DFT results

ScGeBiTe4, two-dimensional (2D) nanosheet, isotropic in-plane strain of +0.75% / HSEsol / calculated smallest direct gap: 1.217 eV
zincblende BeTe, -2.4% [110] uniaxial strain / DFT-HSE06 / calculated smallest direct gap: 4.157 eV / hole mass (harmonic mean over directions): 0.275 m_e / energy relative to the unstrained cell: 4.680 meV/atom / uniaxial stress, positive in tension: -2.848 GPa; vs observed: unstrained BeTe (F-43m): smallest direct gap 4.1 eV (298 K)
Hf2Te3OCl4 (Cm) / GW (G0W0 from r2SCAN) / calculated smallest direct gap: 2.377 eV
ordered Cd0.75Hg0.25Se (R3m) / DFT-HSE06 / calculated smallest direct gap: 0.912 eV
Zn4O3S (I-42m), +0.8% uniaxial strain along [110] / B3LYP / calculated smallest direct gap: 2.631 eV
InScBrI3 (P1) / DFT-r2SCAN / calculated smallest direct gap: 2.363 eV
rubidium strontium cadmium antimonide Rb2SrCdSb2 (P-4m2), cell parameters taken from Rb2SrCdAs2 / HSEsol / calculated smallest direct gap: 1.509 eV
Cs2AgBr7 (I4/mmm) / DFT-r2SCAN / calculated smallest direct gap: 0.684 eV